DFT results

Bi₄Fe₃ScO₁₂ [C2, monoclinic]; r2SCAN; G: 61 GPa; Young's modulus of elasticity: 155 GPa
Mg₄Sb₂O₉ [P3̄c1, trigonal]; r2SCAN; G: 91 GPa; Young's modulus of elasticity: 230 GPa
Ta₃Al [Pm3̄n, cubic]; r2SCAN; G: 38 GPa; Young's modulus of elasticity: 107 GPa
Sr₄V₄O₁₁ [Cmmm, orthorhombic]; r2SCAN; G: 92 GPa; Young's modulus of elasticity: 230 GPa
Mn₃Ru [P4/mmm, tetragonal]; r2SCAN; G: 77 GPa; Young's modulus of elasticity: 194 GPa
YRh2 [Fd-3m]; r2SCAN; G: 67 GPa; Young's modulus of elasticity: 176 GPa
Ag₂ZnIn₂S₅ [C222₁, orthorhombic]; r2SCAN; G: 18 GPa; Young's modulus of elasticity: 49 GPa
Hf₂GaN [P6₃/mmc, hexagonal]; r²SCAN+rVV10; G: 115 GPa; Young's modulus of elasticity: 282 GPa